DFT results

When N on O's site next to a vacancy of Al in theta-Al2O3 (space group C2/m) (charge +1, spin 1/2, on the Al site with 4 O at a mean 1.77 Å and the O site with 3 Al at a mean 1.83 Å, about C1 symmetry, nucleus: Al with 6 O at 1.83 to 2.00 Å, 2.7 Å from the atom with the most spin) is calculated with r2SCAN on HSE06 geometries (remark: the isotropic part lacks core polarization), the ²⁷Al Fermi contact coupling A_iso is 39.7 MHz and the b(²⁷Al) = (A∥ − A_iso)/2 is 3.88 MHz.

We ran HSE on the H_i–Ti_Al complex in 2H-aluminum nitride (charge -1, spin 1/2, about Cs symmetry, nucleus: Al with 4 N at 1.86 to 1.90 Å, 3.13 Å from the atom with the most spin) (remark: the isotropic part lacks core polarization) and found that its ²⁷Al Fermi contact coupling A_iso is 17.9 MHz and its b(²⁷Al) = (A∥ − A_iso)/2 is 0.69 MHz.

We ran r2SCAN on HSE06 geometries on the Mn_Ga–Al_Ga complex in wurtzite gallium nitride (charge -1, spin 5/2, about C1 symmetry, nucleus: Al with 4 N at 1.85 to 1.91 Å, part of the defect, 3.18 Å from the atom with the most spin) (remark: the isotropic part lacks core polarization) and found that its ²⁷Al Fermi contact coupling A_iso is 2.83 MHz and its b(²⁷Al) = (A∥ − A_iso)/2 is 0.55 MHz.